{"compound": "HSe2V", "space_group": "R3m, #160", "method": "r2SCAN+rVV10", "median of the energy distribution of optical transitions [eV]": 3.418}